formula & space group & functional & formation enthalpy [eV atom⁻¹] \\
\hline
ZnRe2O8 & P-3m1 & rev-vdW-DF2 & -1.69 \\